HSE06 predicts that an O vacancy with added Cl near the interface of amorphous SiO2 on amorphous InGaZnO4 (model 2) (0.5 Å into the amorphous InGaZnO4 from interface 1) (remark: one site in one model) has a total spin magnetization in charge state +1 of 0.00 Bohr magnetons, a d$_{min}$ of the Cl atom (bond to Si, q = +1) of 2.129 Å and an IAO partial charge on Cl (charge state +1) of -0.31 e.

ωB97M-V//ωB97X-D3(BJ) predicts that the gas-phase dissociation Te(NMe2)(OH)⁻ → Te(OH) + NMe2⁻ (remark: not checked against measurements) has a 0 K dissociation energy of 2.11 eV.